| Formula | Space group | Case | Functional | q_Bader(Sc) [e] | Sc site moment, m(Sc) [μ_B] | Defect relaxation volume [Å^3] | Shortest scandium-iridium distance [Å] | Shortest scandium-aluminum distance [Å] |
|---|---|---|---|---|---|---|---|---|
| IrAl | Pm-3m | Sc on Al's site | r²SCAN | 1.59 | 0 | 6.0 | 2.65 | 3.00 |